DFT results

MgFeCr$_{4}$O$_{8}$ (Imm2), neutral Fe-on-Cr antisite defect (site 2 of 2), 28-atom supercell, referenced to the pure elements
functional: r2SCAN meta-GGA
remark: doubtful: it includes the strain energy of another functional's geometry
energy of formation: 2.05 eV

Pd$_{5}$Te$_{2}$ (C2/m)
functional: r2SCAN meta-GGA
near-Fermi-level density of states (DOS, window half-width ≈ 0.4 eV): 0.516 states/eV per atom

Fe$_{3}$PtNi$_{4}$ (R-3m), neutral Pt-on-Fe antisite defect, 32-atom supercell, referenced to the pure elements
functional: DFT (PBEsol)
energy of formation: -0.26 eV

thallium gallium diselenide (TlGaSe$_{2}$) (I4/mcm)
functional: HSE06 hybrid DFT
calculated smallest valence-to-conduction band gap at the same k-point: 1.059 eV